First-principles data

At the RPBE//rev-vdW-DF2 level, the cleavage of BH* to B* + H* on Mo(110) with a preadsorbed Cl adlayer of areal density 8.9 nm⁻² (A = 1.12 nm²) (remark: the surface itself rearranges; the layer rearranges into a higher form than its reference, and a lower one may exist; an adsorbed atom has sunk below the surface; the barrier may be too high, as the path starts above the reactants' lowest state) shows a reverse reaction barrier with respect to separately adsorbed products of 1.02 eV.